| compound | symmetry | system | functional | remark | result |
|---|---|---|---|---|---|
| Bi2Mo3O12 | P21/c | electrons | r²SCAN + spin-orbit coupling | - | S at carrier concentration 1e+18 cm⁻³ and T = 900 K -753 μV/K; S at carrier concentration 1e+19 cm⁻³ and T = 900 K -554 μV/K; S at carrier concentration 1e+20 cm⁻³ and T = 900 K -356 μV/K; S at carrier concentration 1e+21 cm⁻³ and T = 900 K -161 μV/K |
| Rb5SiO5H | C2/m | electron transport | HSE06 + spin-orbit coupling | - | S at carrier concentration 1e+18 cm⁻³ and T = 900 K -534 μV/K; S at carrier concentration 1e+19 cm⁻³ and T = 900 K -338 μV/K; S at carrier concentration 1e+20 cm⁻³ and T = 900 K -154 μV/K |
| chalcopyrite-type LiPN2 | - | electron transport | r²SCAN + spin-orbit coupling | - | S at carrier concentration 1e+18 cm⁻³ and T = 900 K -533 μV/K; S at carrier concentration 1e+19 cm⁻³ and T = 900 K -336 μV/K; S at carrier concentration 1e+20 cm⁻³ and T = 900 K -154 μV/K |
| WNbLiO6 | P-42_1m | electron transport | HSE06 + spin-orbit coupling | - | S at carrier concentration 1e+18 cm⁻³ and T = 900 K -841 μV/K; S at carrier concentration 1e+19 cm⁻³ and T = 900 K -642 μV/K; S at carrier concentration 1e+20 cm⁻³ and T = 900 K -444 μV/K; S at carrier concentration 1e+21 cm⁻³ and T = 900 K -246 μV/K |
| orthorhombic lithium orthothiostannate | - | electron transport | r²SCAN + spin-orbit coupling | - | S at carrier concentration 1e+18 cm⁻³ and T = 900 K -719 μV/K; S at carrier concentration 1e+19 cm⁻³ and T = 900 K -521 μV/K; S at carrier concentration 1e+20 cm⁻³ and T = 900 K -322 μV/K; S at carrier concentration 1e+21 cm⁻³ and T = 900 K -118 μV/K |
| weberite-type La3TaO7 | Cmcm | holes | r²SCAN + spin-orbit coupling | - | S at carrier concentration 1e+18 cm⁻³ and T = 900 K 768 μV/K; S at carrier concentration 1e+19 cm⁻³ and T = 900 K 570 μV/K; S at carrier concentration 1e+20 cm⁻³ and T = 900 K 372 μV/K; S at carrier concentration 1e+21 cm⁻³ and T = 900 K 181 μV/K |
| Mg2Ca2GeSi | P4mm | electron transport | HSE06 + spin-orbit coupling | - | S at carrier concentration 1e+18 cm⁻³ and T = 900 K 31 μV/K; S at carrier concentration 1e+19 cm⁻³ and T = 900 K -101 μV/K; S at carrier concentration 1e+20 cm⁻³ and T = 900 K -272 μV/K; S at carrier concentration 1e+21 cm⁻³ and T = 900 K -128 μV/K |
| Al3NaCs2F12 | R-3m | electron transport | r²SCAN + spin-orbit coupling | - | S at carrier concentration 1e+18 cm⁻³ and T = 900 K -546 μV/K; S at carrier concentration 1e+19 cm⁻³ and T = 900 K -349 μV/K; S at carrier concentration 1e+20 cm⁻³ and T = 900 K -165 μV/K |
| InSrAs | Pnma | electron transport | HSE06 + spin-orbit coupling | - | S at carrier concentration 1e+18 cm⁻³ and T = 900 K 0 μV/K; S at carrier concentration 1e+19 cm⁻³ and T = 900 K -1 μV/K; S at carrier concentration 1e+20 cm⁻³ and T = 900 K -13 μV/K; S at carrier concentration 1e+21 cm⁻³ and T = 900 K -59 μV/K |
| AuSrBaN | Cmcm | electron transport | HSE06 + spin-orbit coupling | - | S at carrier concentration 1e+18 cm⁻³ and T = 900 K 31 μV/K; S at carrier concentration 1e+19 cm⁻³ and T = 900 K 6 μV/K; S at carrier concentration 1e+20 cm⁻³ and T = 900 K -138 μV/K; S at carrier concentration 1e+21 cm⁻³ and T = 900 K -62 μV/K |
| VZn2BiO6 | P-1 | electron transport | r²SCAN + spin-orbit coupling | - | S at carrier concentration 1e+18 cm⁻³ and T = 900 K -813 μV/K; S at carrier concentration 1e+19 cm⁻³ and T = 900 K -615 μV/K; S at carrier concentration 1e+20 cm⁻³ and T = 900 K -416 μV/K; S at carrier concentration 1e+21 cm⁻³ and T = 900 K -217 μV/K |
| Pt3Rb2S4 | Fmmm | holes in the valence band | r²SCAN + spin-orbit coupling | - | S at carrier concentration 1e+18 cm⁻³ and T = 900 K 730 μV/K; S at carrier concentration 1e+19 cm⁻³ and T = 900 K 535 μV/K; S at carrier concentration 1e+20 cm⁻³ and T = 900 K 339 μV/K; S at carrier concentration 1e+21 cm⁻³ and T = 900 K 155 μV/K |
| SrCu2GeSe4 | Ama2 | electrons | HSE06 + spin-orbit coupling | - | S at carrier concentration 1e+18 cm⁻³ and T = 900 K -639 μV/K; S at carrier concentration 1e+19 cm⁻³ and T = 900 K -441 μV/K; S at carrier concentration 1e+20 cm⁻³ and T = 900 K -248 μV/K; S at carrier concentration 1e+21 cm⁻³ and T = 900 K -79 μV/K |
| chromium diphosphide | C2/m | electron transport | HSE06 + spin-orbit coupling | - | S at carrier concentration 1e+18 cm⁻³ and T = 900 K 28 μV/K; S at carrier concentration 1e+19 cm⁻³ and T = 900 K 28 μV/K; S at carrier concentration 1e+20 cm⁻³ and T = 900 K 27 μV/K; S at carrier concentration 1e+21 cm⁻³ and T = 900 K 7 μV/K |
| C10H12N2O4Zn | P2/c | electron transport | r²SCAN + spin-orbit coupling | The electrons are so heavy that they may hop rather than move in bands, which the calculation assumes | S at carrier concentration 1e+18 cm⁻³ and T = 900 K -764 μV/K; S at carrier concentration 1e+19 cm⁻³ and T = 900 K -565 μV/K; S at carrier concentration 1e+20 cm⁻³ and T = 900 K -366 μV/K; S at carrier concentration 1e+21 cm⁻³ and T = 900 K -160 μV/K |
| Ca2P2S6 | P2_1/c | holes in the valence band | r²SCAN + spin-orbit coupling | - | S at carrier concentration 1e+18 cm⁻³ and T = 900 K 793 μV/K; S at carrier concentration 1e+19 cm⁻³ and T = 900 K 595 μV/K; S at carrier concentration 1e+20 cm⁻³ and T = 900 K 396 μV/K; S at carrier concentration 1e+21 cm⁻³ and T = 900 K 197 μV/K |